Computed values

crystal	space group	system	theory	remark	result
NbCr2	P63/mmc	(10-10) surface, 12.6 Å film	PBEsol	-	D(E) averaged from about 0.2 eV below to about 0.2 eV above EF 1.162 states/eV per atom
(110)-oriented Ta2Ru3IrAl2 surface	P4mm, No. 99	t_film = 8.7 Å	HISS	-	D(E) averaged from about 0.2 eV below to about 0.2 eV above EF 0.301 states/eV per atom
HgZnSeTe	Pmn2_1, No. 31	-	LDA	-	D(E) averaged from about 0.2 eV below to about 0.2 eV above EF 0.018 states/eV per atom; Hill-averaged shear modulus GH 20.35 GPa; E_VRH 54.32 GPa; Hill-averaged Poisson ratio 0.335; polycrystalline P-wave velocity 3.376 km/s; transverse acoustic velocity vT in polycrystalline form 1.683 km/s
(110)-oriented MgYPdAg surface	F-43m, No. 216	t_film = 12.0 Å	r2SCAN	-	D(E) averaged from about 0.2 eV below to about 0.2 eV above EF 0.624 states/eV per atom
(101)-oriented Ti4IrRh surface	P4/mmm, No. 123	t_film = 11.6 Å	r2SCAN+SOC	-	D(E) averaged from about 0.2 eV below to about 0.2 eV above EF 0.752 states/eV per atom
(010)-oriented Ca2RhGeSn surface	C2/m, No. 12	t_film = 8.8 Å	r2SCAN+D3(BJ)	-	D(E) averaged from about 0.2 eV below to about 0.2 eV above EF 0.479 states/eV per atom
(100)-oriented HfAsP surface	P4/nmm, No. 129	t_film = 10.7 Å	r2SCAN+SOC	doubtful	D(E) averaged from about 0.2 eV below to about 0.2 eV above EF 0.374 states/eV per atom
ScPtSn	P6_3mc, No. 186	-	rev-vdW-DF2	-	D(E) averaged from about 0.2 eV below to about 0.2 eV above EF 0.726 states/eV per atom
(100)-oriented Mg5In2Ga surface	I4/mmm, No. 139	t_film = 6.7 Å	PBEsol	doubtful	D(E) averaged from about 0.2 eV below to about 0.2 eV above EF 0.516 states/eV per atom
CsK2Au2	Cmc2_1, No. 36	-	r2SCAN	-	D(E) averaged from about 0.2 eV below to about 0.2 eV above EF 0.505 states/eV per atom
TiGe2 (titanium digermanide)	-	slab model of the (0001) surface, thickness ≈ 11 Å, V substituted for the outermost Ti	r2SCAN	-	D(E) averaged from about 0.2 eV below to about 0.2 eV above EF 0.588 states/eV per atom; spin polarization around the Fermi energy 15.56 %; maximum site-projected spin moment 2.100 Bohr magnetons
(100)-oriented CeOsSi3 surface	I4mm, No. 107	t_film = 12.5 Å	PBEsol	-	D(E) averaged from about 0.2 eV below to about 0.2 eV above EF 1.150 states/eV per atom